Calculated properties

rev-vdW-DF2 run on rhombohedral As₂SeSn₂ (space group No. 166) finished: formation enthalpy = 0.04 eV per atom
PBEsol run on TiSnPt2S8 (space group C2/m), +1.6% uniaxial strain along [001] (remark: doubtful) finished: hole effective mass mh* harmonically averaged over directions = 0.612 m_0
GW (G₀W₀@PBE) run on trigonal Ca₂ISb (space group No. 156), on the lattice of Ca2BiI finished: computed direct gap Eg,dir = 2.748 eV
PET-MAD-S 1.6 (machine-learned potential) run on triclinic CdMg₅S₂Se₄ (space group No. 1) finished: lowest zone-center optical phonon frequency (negative if imaginary) = 54.33 cm-1